r²SCAN+rVV10 gives the band of the in-plane vibration of H bonded to three Ru (the lower in wavenumber of 2 such; one mode per cell) at the reacting site after the step NMe2* → MeN=CH2* + H* (earlier: NMe2 is adsorbed alone) on clean Ru(0001) surface (1.0 nm² cell) (remark: not checked against measurements; the product may have lower forms) an IR intensity per cell with the field normal to the surface of 0.0 km/mol.
PBEsol predicts that the band of the scissor of NH2 bonded to Si (4 modes per cell) at the reacting site after the step N-H* + HfCl4 → N-HfCl3* + HCl on NH₂-terminated α-cristobalite SiO₂(101) (4.9 NH₂/nm²) (1.6 nm² cell) (remark: not checked against measurements; one of several forms of this termination; the product may have lower forms; rough, from few k-points) has an in-plane infrared intensity I_x + I_y per cell of 14 km/mol.
rev-vdW-DF2 predicts that the band of the O-H stretch of hydrogen-bonded OH bonded to In and Zr (one mode per cell) at the reacting site before the step O-ZrCl3* + H2O → O-ZrCl2(OH)* + HCl (earlier: ZrCl4 binds at O-H and loses Cl as HCl) on InGaZnO₄ (amorphous, surface OH: 6.9 nm⁻²) (1.2 nm² cell) (remark: not checked against measurements; one small patch, and a learned potential made the glass; other bonds also changed, which the equation doesn't show) has an IR intensity per cell with the field normal to the surface of 420 km/mol.
r²SCAN+rVV10 predicts that the band of the Ge-Si stretch of SiH bonded to two Cl and Ge (one mode per cell) at the reacting site after the step SiH2Cl2(g) → SiHCl2* + H* (at neighbouring atoms of two dimers in one row (bare Ge and bare Ge)) on clean Si(001)-2×1 (2.4 nm² cell) (remark: not checked against measurements; the product may have lower forms) has an IR intensity per cell with the field normal to the surface of 0.4 km/mol.
PBEsol predicts that the band of the Al-N stretch of NH2 bonded to Al (mixed with the motion of the slab's own bonds; 5 modes per cell) at the reacting site before the step N-H* + N-Hf(NH2)3* → (N)2Hf(NH2)2* + NH3 (earlier: HfCl4 binds at N-H and loses Cl as HCl, then NH3 replaces the grafted group's Cl with NH2, releasing HCl (three times)) on AlN(101̄0) with NH₂ and H coadsorbed one per site on all first-layer Al and N atoms respectively (0.9 nm² cell) (remark: not checked against measurements; another conformer than in r2SCAN+rVV10; rough, from few k-points) has an in-plane infrared intensity I_x + I_y per cell of 370 km/mol.
rev-vdW-DF2 gives the band of the Mo-F stretch of F bonded to Mo (the lower in wavenumber of 2 such; one mode per cell) at the reacting site after the step O-H* + MoF6 → O-MoF5* + HF on hydroxylated α-Al2O3(0001), with 15.3 bridging OH per nm² (1.4 nm² cell) (remark: not checked against measurements; the product may have lower forms; less sure, as it couples to atoms that were held) an IR intensity per cell with the field normal to the surface of 15 km/mol.
rev-vdW-DF2 predicts that the band of the bend of GeH bonded to three Ge (2 modes per cell) beside the reacting site before the step PH3(g) → PH2* + H* (at two bonded surface atoms (bare Ge and bare Ge)) on otherwise H-covered Ge(110) (1.4 nm² cell) (remark: not checked against measurements) has an IR intensity per cell with the field normal to the surface of 1.6 km/mol.
PBEsol predicts that the band of the symmetric C-H stretch of CH3 bonded to Ir (one mode per cell) at the reacting site after the step GaMe3 → GaMe2* + Me* on clean Ir(111) surface (1.0 nm² cell) (remark: not checked against measurements; the product may have lower forms) has an IR intensity per cell with the field normal to the surface of 2.1 km/mol.
rev-vdW-DF2 gives the band of the symmetric Mo-B stretch of B bonded to four Mo (one mode per cell) at the reacting site after the step BH3 → BH2* + H* on clean Mo(110) surface (1.1 nm² cell) (remark: not checked against measurements; the product may have lower forms) an IR intensity per cell with the field normal to the surface of 0.8 km/mol.
PBEsol predicts that the band of the rock of CH3 bonded to Si (the highest in wavenumber of 3 such; 3 modes per cell) at the reacting site after the step O-H* + SiMe3(NMe2) → O-SiMe3* + HNMe2 on Si₀.₅Ge₀.₅(100) with OH bonded to each dimer's Si and H bonded to its Ge, alternating from side to side along the dimer row (1.2 nm² cell) (remark: not checked against measurements; one random arrangement of the alloy; the product may have lower forms; rough, from few k-points) has an in-plane infrared intensity I_x + I_y per cell of 480 km/mol.
r²SCAN+rVV10 gives the band of the bend of OH bonded to two Hf (the highest in wavenumber of 4 such; one mode per cell) at the reacting site before the step O-H* + HfCl4 → O-HfCl3* + HCl on HfO₂ (amorphous, surface OH: 6.7 nm⁻²) (1.2 nm² cell) (remark: not checked against measurements; one small patch, and a learned potential made the glass) an IR intensity per cell with the field normal to the surface of 11 km/mol.
PBEsol gives the band of the umbrella of CH3 bonded to C (mixed with the wag of CH2 bonded to C and N; 2 modes per cell) at the reacting site before the step N-Hf(NH2)(NEtMe)2* + NH3 → N-Hf(NH2)2(NEtMe)* + HNEtMe (earlier: Hf(NEtMe)4 binds at N-H and loses NEtMe as HNEtMe, then NH3 replaces the grafted group's NEtMe with NH2, releasing HNEtMe) on β-Si₃N₄(0001) with NH₂ and NH coverages of 6.0 and 6.0 nm⁻² (1.5 nm² cell) (remark: not checked against measurements; rough, from few k-points) an in-plane infrared intensity I_x + I_y per cell of 22 km/mol.